First-principles data

Task: estimate the PBEsol ΔSCF on r²SCAN+rVV10 geometries result for a surface Si atom (bonded to 3 Si, and to O of the adsorbate; level with the adsorbate-free surface's top heavy atom) beside reacted acetylacetone (enol) (turned into C5H9O2 (with H from the slab, on Si)) on H–Si(100)(2×1) with one Si–H bond per dimer atom (adsorbed at an areal density of 0.85/nm²) (remark: other products may be lower).
Answer: core-level Si 2p3/2 binding energy (from the vacuum level of the adsorbate-free surface, calibrated to one measured line) 104.79 eV and core-level Si 2p3/2 binding-energy shift (relative to the substrate's own line) 0.80 eV

Task: estimate the HSE06 ΔSCF on r²SCAN+rVV10 geometries result for a surface Si atom (bonded to O and 2 C, and to O of the adsorbate; 1.3 Å below the adsorbate-free surface's top heavy atom) beside reacted MeCHO (turned into C3H7O (with CH3 from the slab, on Si)) on α-cristobalite SiO₂ (101) with a trimethylsiloxy grafting density of 2.4 nm⁻² and a surface OH density of 2.4 nm⁻² (adsorbed at an areal density of 0.61/nm²) (remark: its lab check passed, but had no case like this; one of several forms of this termination; other products may be lower).
Answer: core-level Si 2p3/2 binding energy (from the vacuum level of the adsorbate-free surface, calibrated to one measured line) 106.56 eV and core-level Si 2p3/2 binding-energy shift (relative to the substrate's own line) -1.31 eV

Q: What does RPBE ΔSCF on r²SCAN+rVV10 geometries give for a surface Si atom (bonded to 3 Co and Si, and to I of the adsorbate; level with the adsorbate-free surface's top heavy atom; one of 2 alike) beside reacted SiH2I2 (split into SiH2 (on Co and Si) and 2 × I (on Co and Si)) on clean Si-Co-Si trilayer-terminated CoSi₂(111) (adsorbed at an areal density of 0.91/nm²) (remark: its lab check passed, but had no case like this; other products may be lower)?
A: The core-level Si 2p3/2 binding energy (from the Fermi level, calibrated to one measured line) is 99.16 eV and the core-level Si 2p3/2 binding-energy shift (relative to the substrate's own line) is -0.34 eV.

Q: What does PBEsol ΔSCF on r²SCAN+rVV10 geometries give for a surface Si atom (bonded to 3 N, and to C of the adsorbate; 1.2 Å below the adsorbate-free surface's top heavy atom) beside reacted AlMe3 (split into C2H6AlF (with F from the slab, with no bond to the surface) and CH3 (on Si)) on β-Si3N4(0001) with 6.0 F and 6.0 NH per nm² (coverage 0.67 per nm²) (remark: its lab check passed, but had no case like this; other products may be lower)?
A: The core-level Si 2p3/2 binding energy (from the vacuum level of the adsorbate-free surface, calibrated to one measured line) is 106.50 eV and the core-level Si 2p3/2 binding-energy shift (relative to the substrate's own line) is -0.13 eV.